Task: estimate the DFT (r2SCAN) result for Cl at the coincidence interface of Ru(0001) with Ta-terminated WC-type TaN(0001) (one solute atom per 1.01 nm², matched at 16:13 surface cells, rotated by 13.9°, TaN strained by 2.2% and 2.2%) (remark: not checked against measurements; an idealized interface, with no sites tried inside the TaN).
Answer: segregation energy from a substitutional site in bulk Ru (negative if bound) (most stable site) -1.37 eV

Q: What does DFT (r2SCAN) give for Zn impurity at the (21-31) twin boundary of hcp Ru (solute swapped for a Ru atom 2.2 Å from the plane of the boundary, one per 0.93 nm² of boundary area) (remark: this method missed its lab check)?
A: The segregation energy from a substitutional site in bulk Ru (negative if bound) is -0.53 eV.